First-principles data

According to PBEsol, a neutral Pt-site vacancy (next to 6 Au and 6 Pt) in Au2Pt3 (P-3m1, no. 164) (supercell of 35 atoms, under gold-rich conditions) has a formation enthalpy of 1.34 eV.
According to r2SCAN, a neutral O-site vacancy in Co2CuO4 spinel (vs. pure elements, 28 atoms/cell) has a formation enthalpy of 3.73 eV.
According to LDA, a neutral O vacancy in Sr2MoAlO6 (Fm-3m) (40-atom cell, from the pure elements) (remark: doubtful: it includes the strain energy of another functional's geometry) has a formation enthalpy of 6.54 eV.
At the rev-vdW-DF2 level, a neutral Zn-site vacancy in Al6SrZn2 (P4/mmm, no. 123) (vs. pure elements, 36 atoms/cell) (remark: doubtful: it includes the strain energy of another functional's geometry) shows a formation enthalpy of 0.74 eV.